Task: estimate the r2SCAN result for ZnTi [Pmma].
Answer: average Ti Bader charge 0.98 e and average Zn Bader charge -0.98 e

Q: What does r2SCAN+U give for HgCu3Ca2Ba2O8 [P4/mmm]?
A: The average Ba Bader charge is 1.55 e, the average Ca Bader charge is 1.58 e, the average Cu Bader charge is 1.04 e, the average Hg Bader charge is 0.68 e and the average O Bader charge is -1.26 e.

Q: What does r2SCAN give for Al4ZnLa5 [P4/mmm]?
A: The average La Bader charge is 1.11 e, the average Zn Bader charge is -1.06 e and the average Al Bader charge is -1.12 e.

Task: estimate the r2SCAN result for ordered In0.5Ga0.5O [R-3m].
Answer: average In Bader charge 0.66 e, average Ga Bader charge 1.98 e and average O Bader charge -1.32 e